Sb2S3, neutral Sb vacancy (3-fold site) in a sheet, 30-atom cell | HSE03 (remark: doubtful) | ionization energy 5.96 eV
tetragonal iridium nickel oxide IrNiO4(1 1 0) [I4_1md, #109], 4.4 Å film | DFT-r2SCAN (remark: doubtful: the cell isn't fully relaxed) | ionization energy 6.48 eV
manganese nickel oxide Mn2NiO8, two-dimensional (2D) nanosheet | HSE12 | ionization energy 9.76 eV
Li3CuCl4 [R3m], (11-20) surface, 5.7 Å film | DFT-PBEsol | ionization energy 5.23 eV